DFT results

Formula, Space group, Method, Result
Sr₂CoSbO₆, P2₁/c, r2SCAN+U, largest magnetic moment from the spin density integrated over an atomic sphere 2.99 μ_B; splitting between spin-up and spin-down bands averaged over the top 1 eV of filled states 0.016 eV; mean spin-splitting energy over the first 1 eV of the unoccupied bands 0.001 eV; energy change from the most favourable altermagnetic order to the most favourable competing order 5.7 meV per magnetic atom
HfZrFe, C2/m, r²SCAN, largest magnetic moment from the spin density integrated over an atomic sphere 1.54 μ_B